W5Ag (#65), -2% biaxial strain in the (001) plane; MACE-MPA-0 (machine-learned potential); E(ε) − E(0): 18.38 meV atom⁻¹; average in-plane stress (σxx + σyy)/2 (tensile > 0): -9.502 GPa
SnSi7 (Cm), -1.6% biaxial strain in the (001) plane; GGA-PBEsol; E(ε) − E(0): 5.912 meV atom⁻¹; average in-plane stress (σxx + σyy)/2 (tensile > 0): -2.786 GPa
Y2CuZnAs2O2 (#115), +2.4% biaxial strain in the (110) plane, other dimensions held; MACE-MPA-0 (machine-learned potential); E(ε) − E(0): 11.72 meV atom⁻¹; average in-plane stress (σxx + σyy)/2 (tensile > 0): 4.408 GPa
W8NbMo (#2), -4.5% biaxial strain in the (001) plane, other dimensions held; r²SCAN; E(ε) − E(0): 156.2 meV atom⁻¹; average in-plane stress (σxx + σyy)/2 (tensile > 0): -39.05 GPa
InAl3As4 (#215), +0.8% uniaxial strain along [001]; GGA-PBEsol; E(ε) − E(0): 0.305 meV atom⁻¹; uniaxial normal stress (compression negative): 0.525 GPa
zinc aluminum selenide (#121), +1% biaxial strain in the (110) plane; GGA-PBEsol; E(ε) − E(0): 1.477 meV atom⁻¹; average in-plane stress (σxx + σyy)/2 (tensile > 0): 0.995 GPa
In4Se3S (#160), -1% uniaxial strain along [11-20]; r²SCAN+D3(BJ); E(ε) − E(0): 0.568 meV atom⁻¹; uniaxial normal stress (compression negative): -0.638 GPa
Zr2MoAu (#123), +2.25% shear strain between [100] and [001]; PET-MAD-S 1.6 (machine-learned potential); E(ε) − E(0): 1.596 meV atom⁻¹; σ_shear: 1.128 GPa
YbNi2Si2 (#139), -0.75% biaxial strain in the (100) plane; MACE-MPA-0 (machine-learned potential); E(ε) − E(0): 1.178 meV atom⁻¹; average in-plane stress (σxx + σyy)/2 (tensile > 0): -1.678 GPa
Mg2Hg4Se5S (#8), +1.5% biaxial strain in the (100) plane; SevenNet-l3i5 (machine-learned potential); E(ε) − E(0): 2.386 meV atom⁻¹; average in-plane stress (σxx + σyy)/2 (tensile > 0): 0.879 GPa
CeSnO4 (#123), -4.5% biaxial strain in the (001) plane; GGA-PBEsol; E(ε) − E(0): 73.99 meV atom⁻¹; average in-plane stress (σxx + σyy)/2 (tensile > 0): -22.52 GPa
TaVTi4Ga2 (#139), +1% biaxial strain in the (001) plane; SevenNet-l3i5 (machine-learned potential) (remark: doubtful: it relaxed to a cell whose proportions differ from the given one's by over 8%); E(ε) − E(0): 0.389 meV atom⁻¹; average in-plane stress (σxx + σyy)/2 (tensile > 0): 0.404 GPa